PBEsol gives PdNi2InSb (space group P3m1) (remark: without LO-TO splitting) a highest zone-center phonon of 275 cm⁻¹.
r²SCAN gives AlBiO2S (space group P4mm, #99) a hole mass (harmonic mean over directions) of 0.580 m_e.
rVV10 gives TaNbO2Br4I2 (space group Cm) a volume of 28.0 Å³ per atom.
PBEsol predicts that Ag2HgZrTe4 (space group I-42m) (remark: doubtful: the gap is so narrow that the bands may be inverted) has a hole mass (harmonic mean over directions) of 0.707 m_e.
r²SCAN gives aluminium antimonide (space group P42/mnm, #136) a static dielectric constant of 11.0. In the lab, AlSb (zincblende, F-43m) shows a static permittivity of 11.
AM05 gives LaCoAl5 (space group P4/mmm) (at 3 GPa) a density of states within about 0.2 eV of the Fermi level of 0.270 states/eV per atom.
SevenNet-l3i5 (machine-learned potential) predicts that SnIn2Rh2 (space group P-3m1, #164) has a lowest optical phonon at the zone centre (negative if imaginary) of 84.62 cm⁻¹.
PBEsol gives InTlNa2F6 (space group R3, #146) (remark: doubtful) a hole mass (harmonic mean over directions) of 3.131 m_e.
rVV10 gives dehydroxylated pyrophyllite (Al2Si4O11) (space group P-1, #2) a lowest optical phonon at the zone centre (negative if imaginary) of 72.25 cm⁻¹.
HSE06 predicts that Co2MnGd2 (space group Immm, #71) (remark: doubtful: it relaxed to a cell whose proportions differ from the given one's by over 8%) has a formation energy of -0.05 eV per atom.
PBEsol gives Ga2IrCu (space group Fm-3m, #225) a formation energy of -0.21 eV per atom.
PBEsol gives Nb3HfSe6 (space group R-3, #148) a formation energy of -0.88 eV per atom.
HSE06 gives Al4ScCuO8 (space group R3m, #160) a density of 4.182 g/cm³, a mean distance to the nearest neighbour of 1.872 Å, a lattice constant a of 5.694 Å, a lattice constant c of 14.61 Å and a mean distance from the Sc site to its 6 nearest neighbours of 2.071 Å.
r2SCAN+rVV10 predicts that AlBN2 (space group Pc, #7) (+1.5% uniaxial strain along [001], other dimensions held) has an energy relative to the unstrained cell of 3.725 meV/atom and a uniaxial stress, positive in tension of 9.320 GPa.
AM05 predicts that ScMg4Sr (space group F-43m, #216) (+1.6% uniaxial strain along [110]) has a density of states within about 0.2 eV of the Fermi level of 0.894 states/eV per atom, an energy relative to the unstrained cell of 1.131 meV/atom and a uniaxial stress, positive in tension of 0.835 GPa.
SOGGA11 predicts that ZnHg3PbTe5 (space group R3m, #160) has a volume of 39.4 Å³ per atom.
HSE06 predicts that zinc monoselenide (space group R3m, #160) (+2% biaxial strain in the (0001) plane, other dimensions held) has a calculated smallest direct gap of 2.149 eV, an energy relative to the unstrained cell of 8.288 meV/atom and a mean in-plane stress, positive in tension of 2.740 GPa. As measured, unstrained ZnSe (cubic, F-43m) has a band gap of 2.6 eV.
PET-OMat-S+D3(BJ) (machine-learned potential) gives Al6As5Sb (space group Pmm2, #25) a bulk modulus of 69 GPa.
r2SCAN+rVV10 gives ordered GeSe0.5Te0.5 (space group R3m, #160) (remark: without LO-TO splitting) a highest zone-center phonon of 218 cm⁻¹.
r²SCAN gives ScYO4 (space group Cm) (remark: doubtful) a hole mass (harmonic mean over directions) of 1.942 m_e.
r2SCAN+rVV10 predicts that TaAuPtNi (space group I-4m2) has a volume of 14.8 Å³ per atom.
B3PW91 gives PtMnO3 (space group R-3, #148) a magnetic moment of 0.00 μB per atom.
r²SCAN gives AlPt2TiSr (space group I-4m2, #119) (remark: without LO-TO splitting) a highest zone-center phonon of 306 cm⁻¹.
rVV10 predicts that orthorhombic stannous selenide (space group Pnma, #62) (+1.6% uniaxial strain along [100], other dimensions held) has an energy relative to the unstrained cell of 1.097 meV/atom and a uniaxial stress, positive in tension of 0.756 GPa.